r2SCAN+rVV10 run on PtCs2N2 (Immm, #71) finished: E_form = -0.08 eV per atom
r2SCAN+rVV10 run on CrSbSe3 (Pnma) finished: E_form = -0.59 eV per atom
r2SCAN+rVV10 run on CdLiKTe2 (I-4m2, #119) finished: E_form = -0.99 eV per atom
DFT-r2SCAN run on PaYRa2O6 (R-3, #148) finished: E_form = -3.58 eV per atom
DFT-HSE06 run on Al2BaSe4 (Cccm, #66) finished: E_form = -1.50 eV per atom
DFT-r2SCAN run on AlLi2NaF6 (P42/n, #86) finished: E_form = -3.45 eV per atom
DFT-r2SCAN run on LiLu3O5 (P-1) finished: E_form = -3.50 eV per atom
r2SCAN+U run on UMnSr2O6 (P21/c, #14) finished: E_form = -3.11 eV per atom
DFT-r2SCAN run on ordered Hg0.5Cd0.5Al2O4 (F-43m, #216) finished: E_form = -2.54 eV per atom
DFT-r2SCAN run on RuVP (F-43m, #216) finished: E_form = -0.63 eV per atom
DFT-PBEsol run on UTl6O12 (R-3, #148) finished: E_form = -1.20 eV per atom
DFT-PBE run on Ir3Li2B2 (Pbam, #55) finished: E_form = -0.43 eV per atom
DFT-PBE run on TaZr2Te2 (I4/mmm, #139) finished: E_form = -0.61 eV per atom
DFT-PBE run on U2Rh3Si (R-3m) finished: E_form = -0.74 eV per atom
DFT-r2SCAN run on MnZnF5 (P-1, #2) finished: E_form = -2.67 eV per atom
DFT-PBE run on LuSF (P4/nmm) finished: E_form = -2.87 eV per atom